Calculated properties

When an O atom (bonded to 3 Al at 1.77 to 2.01 Å; 4.5 Å from the defect's centre; 5.1 Å into the amorphous Al2O3 from the interface at the N face (000-1) of Al0.25Ga0.75N) at an O vacancy (charge +2; 3.2 Å into the amorphous Al2O3 from the interface at the N face (000-1) of Al0.25Ga0.75N) in a stack of Al₂O₃ on (0001)-oriented Al₀.₂₅Ga₀.₇₅N is calculated with HSE06 (remark: one small model of the interface; the glass has partly ordered; includes a wider rearrangement of the stack; atoms move off their sites), the ground-state IAO charge of O is -0.90 e.
When an O atom (bonded to 1 H at 0.98 Å, 1 Zn at 1.95 Å and 1 In at 2.16 Å; bonded to the added H; 4.1 Å into the amorphous In3GaZn2O8 from the interface) at an O vacancy with added 2 H (charge +2; 6.0 Å into the amorphous In3GaZn2O8 from the interface) in a stack of non-crystalline Al₂O₃ layer over a non-crystalline In₃GaZn₂O₈ underlayer is calculated with HSE06 (remark: one small model of the interface; includes a wider rearrangement of the stack; the passivant doesn't stay bonded at the defect), the ground-state IAO charge of O is -0.87 e.
We ran HSE06 on an O atom (bonded to 2 Si at 1.66 Å with an angle of 138°; 1.7 Å from the defect's centre; 0.1 Å into the Si from the Si/SiO2 interface at the channel's lower face) at a Si dangling bond (backed by two Si and one O) (charge 0; spin moment 1 μB; 0.4 Å into the Si from the Si/SiO2 interface at the channel's lower face) in a stack of HfO2/nitrided SiO2 on Si(001) (remark: one small model of the interface) and found that its ground-state IAO charge of O is -0.87 e.
We ran HSE06 on an O atom (bonded to 2 Si at 1.61 to 1.62 Å with an angle of 146°; 2.5 Å into the amorphous SiO2 from the Si/SiO2 interface at the channel's upper face) in a stack of ZrO₂/SiO₂ gate stack on Si(001) (remark: one small model of the interface) and found that its ground-state IAO charge of O is -0.92 e.
When an O atom (bonded to 2 Si at 1.62 to 1.64 Å with an angle of 142°; 2.6 Å into the amorphous SiO2 from the Si/SiO2 interface at the channel's lower face) in a stack of Hf0.5Zr0.5O2/SiO2 on Si(001) is calculated with HSE06 (remark: one small model of the interface), the ground-state IAO charge of O is -0.93 e.
When an O atom (bonded to 2 Si at 1.62 to 1.65 Å with an angle of 150°; 3.5 Å from the defect's centre; 0.1 Å into the amorphous SiO2 from the interface) at a Si dangling bond (backed by three Si, a centre of the Pb family) (charge 0; spin moment 1 μB; 1.2 Å into the Si from the interface) in a stack of SiO2 on Si(110) (model 2) is calculated with HSE06 (remark: one small model of the interface), the ground-state IAO charge of O is -0.91 e.
We ran HSE06 on an O atom (bonded to 1 H at 1.03 Å, 1 Si at 1.65 Å and 1 Ga at 1.94 Å; bonded to the added H; 1.8 Å into the amorphous SiO2 from the interface at the N face (000-1) of GaN) at interstitial H (charge +1; 2.4 Å into the amorphous SiO2 from the interface at the N face (000-1) of GaN) in a stack of SiO₂/GaN system (polar GaN orientations) (remark: one small model of the interface) and found that its ground-state IAO charge of O is -0.76 e.
When an O atom (bonded to 3 Hf at 1.98 to 2.15 Å; 6.2 Å into the amorphous HfO2 from the interface) in a stack of HfO2 on Ge(001) is calculated with HSE06 (remark: one small model of the interface), the ground-state IAO charge of O is -0.74 e.
We ran HSE06 on an O atom (bonded to 2 Al at 1.82 to 1.90 Å and 1 Ga at 1.90 Å; 1.0 Å into the amorphous Al2O3 from the interface at the Ga face (0001) of GaN) in a stack of Al₂O₃ on (0001)-oriented GaN (remark: one small model of the interface; the glass has partly ordered) and found that its ground-state IAO charge of O is -0.82 e.
We ran HSE06 on an O atom (bonded to 1 Si at 1.64 Å and 2 Hf at 2.15 to 2.23 Å; 2.2 Å from the defect's centre; 0.1 Å into the amorphous SiO2 from the interface) at an O vacancy with added 2 H (charge 0; 0.3 Å into the amorphous SiO2 from the interface) in a stack of (001)-oriented monoclinic HfO₂ on amorphous SiO₂ (remark: one small model of the interface; atoms move off their sites) and found that its ground-state IAO charge of O is -0.86 e.
We ran HSE06 on an O atom (bonded to 2 Si at 1.62 to 1.63 Å with an angle of 125°; 6.1 Å into the amorphous SiO2 from the interface) in a stack of nitrided SiO₂ layer on (112̄0)-oriented 4H-SiC (remark: one small model of the interface) and found that its ground-state IAO charge of O is -0.93 e.
We ran HSE06 on an O atom (bonded to 1 Si at 1.63 Å and 2 In at 2.21 to 2.31 Å; 0.5 Å into the amorphous InGaZnO4 from the interface) in a stack of non-crystalline SiO₂ layer over a non-crystalline InGaZnO₄ underlayer (remark: one small model of the interface) and found that its ground-state IAO charge of O is -0.89 e.
When an O atom (bonded to 2 Si at 1.63 to 1.64 Å with an angle of 132°; 2.5 Å from the defect's centre; 2.8 Å into the amorphous SiO2 from the interface) at an O vacancy (charge 0; 2.7 Å into the amorphous SiO2 from the interface) in a stack of SiO₂/Si₀.₇₅Ge₀.₂₅(001) strained to Si is calculated with HSE06 (remark: one small model of the interface; the alloy is an ordered stand-in), the ground-state IAO charge of O is -0.92 e.
We ran HSE06 on an O atom (bonded to 3 Hf at 2.09 to 2.22 Å and 1 Zn at 2.17 Å; 1.5 Å into the amorphous HfO2 from the interface) in a stack of amorphous HfO2 on amorphous InGaZnO4 (remark: one small model of the interface) and found that its ground-state IAO charge of O is -0.89 e.
We ran HSE06 on an O atom (bonded to 3 Hf at 2.01 to 2.18 Å; 3.7 Å from the defect's centre; 3.1 Å into the amorphous HfO2 from the interface) at an O vacancy (charge +1; spin moment 1 μB; 0.9 Å into the amorphous HfO2 from the interface) in a stack of HfO₂ film on the Si(001) substrate (remark: one small model of the interface) and found that its ground-state IAO charge of O is -0.75 e.
We ran HSE06 on an O atom (bonded to 1 Si at 1.60 Å and 1 Zr at 2.01 Å with an angle of 147°; 1.3 Å into the amorphous SiO2 from the interface) in a stack of (001)-oriented monoclinic ZrO₂ on amorphous SiO₂ (remark: one small model of the interface) and found that its ground-state IAO charge of O is -0.86 e.
We ran HSE06 on an O atom (bonded to 2 Si at 1.62 to 1.69 Å with an angle of 140°; 3.4 Å from the defect's centre; 1.0 Å into the amorphous SiO2 from the Si0.75Ge0.25/SiO2 interface at the channel's upper face) at a Si dangling bond (backed by two Si and one Ge) (charge -1; 0.1 Å into the Si0.75Ge0.25 from the Si0.75Ge0.25/SiO2 interface at the channel's upper face) in a stack of HfO₂/SiO₂/Si₀.₇₅Ge₀.₂₅(001) (channel strained to Si) (remark: one small model of the interface; the alloy is an ordered stand-in) and found that its ground-state IAO charge of O is -0.91 e.
When an O atom (bonded to 1 H at 0.98 Å and 3 Zn at 2.00 to 2.09 Å; bonded to the added H; 5.3 Å into the amorphous InGaZn4O7 from the interface) at Sn on Zn's site with added H (charge +3; 3.3 Å into the amorphous InGaZn4O7 from the interface) in a stack of non-crystalline Al₂O₃ layer over a non-crystalline InGaZn₄O₇ underlayer is calculated with HSE06 (remark: one small model of the interface), the ground-state IAO charge of O is -1.12 e.
We ran HSE06 on HSE06+D3(BJ) geometries on an O atom (bonded to 4 Hf at 2.06 to 2.44 Å; 4.2 Å from the defect's centre; 4.0 Å into the amorphous HfO2 from the interface) at an O vacancy (charge +2; 6.1 Å into the amorphous HfO2 from the interface) in a stack of non-crystalline HfO₂ on top of a single MoS₂ monolayer (remark: one small model of the interface; includes a wider rearrangement of the stack) and found that its ground-state IAO charge of O is -0.75 e.
When an O atom (bonded to 3 Hf at 2.06 to 2.21 Å; 1.4 Å into the amorphous HfO2 from the interface) in a stack of non-crystalline HfO₂ layer over a non-crystalline In₂O₃ underlayer is calculated with HSE06 (remark: one small model of the interface), the ground-state IAO charge of O is -0.78 e.
When an O atom (bonded to 1 Zn at 1.93 Å and 3 In at 2.15 to 2.21 Å; 2.5 Å from the defect's centre; 3.1 Å into the amorphous InGaZnO4 from the interface) at an O vacancy with added NH (charge 0; 1.2 Å into the amorphous InGaZnO4 from the interface) in a stack of non-crystalline Al₂O₃ layer over a non-crystalline InGaZnO₄ underlayer is calculated with HSE06 (remark: one small model of the interface), the ground-state IAO charge of O is -0.97 e.
When an O atom (bonded to 2 Ge at 1.73 Å with an angle of 154°; 4.9 Å into the amorphous GeO2 from the interface) in a stack of atomistic model 2 of GeO₂ on the (001) surface of germanium is calculated with HSE06 (remark: one small model of the interface), the ground-state IAO charge of O is -0.85 e.
We ran HSE06 on HSE06+D3(BJ) geometries on an O atom (bonded to 4 Al at 1.78 to 2.05 Å; 3.1 Å into the amorphous Al2O3 from the interface) in a stack of non-crystalline Al₂O₃ on top of a single WSe₂ monolayer (remark: one small model of the interface) and found that its ground-state IAO charge of O is -0.89 e.
We ran HSE06 on an O atom (bonded to 2 Si at 1.63 to 1.64 Å with an angle of 129°; 6.0 Å into the amorphous SiO2 from the interface) in a stack of amorphous Hf0.5Zr0.5O2 on amorphous SiO2 (remark: one small model of the interface) and found that its ground-state IAO charge of O is -0.93 e.